Computed values

crystal & case & functional & remark & Si 2p binding-energy shift from the defect-free crystal in the initial-state approximation (average of 9 atoms 3.1 Å from the defect center) [eV] & initial-state Si 2p core-level binding energy shift relative to the pristine crystal for an atom 3.2 Å from the defect center [eV] \\
\hline
4H-silicon carbide & Y at the Si position, polytype 4H, defect charge -1, Si position with 4-fold C coordination at 1.88-1.89 Å & r²SCAN & such values missed their lab check; the frozen core may make Si's shifts 10 to 20% too large & -0.51 & -0.46 \\